According to DFT-PBE, the (10-10) surface plane of Sn2CdTe3 (P-3m1) (11.6 Å film) has a conduction band minimum below the vacuum level of 4.34 eV.

At the PET-OMat-S (machine-learned potential) level, Zn2Co3 (P3m1) shows a formation energy from the elements of 0.03 eV per atom.